Computed values

| compound | system | method | remark | first moment of the lowest minority-spin Nb d conduction-band level above the VBM [eV] | E_min(Nb d, minority spin, CB) − E_VBM [eV] | top of the lowest Nb d level in the minority-spin channel of the conduction band above the valence band maximum [eV] | occupancy of the lowest-energy minority-spin Nb d-like state in the CB [%] | Nb character of the lowest minority spin Nb d-derived conduction-band level [%] |
|---|---|---|---|---|---|---|---|---|
| heavily Nb-doped α-Ga₂O₃ (R-3c), [Nb] = 6.5×10²⁰ cm⁻³ (1.56% of Ga sites) | periodically doped with neutral impurities, r2SCAN cell parameters from before doping, excluding SOC | TASK on r²SCAN geometries | not checked against measurements | 6.74 | 6.66 | 6.89 | 0.0 | 70 |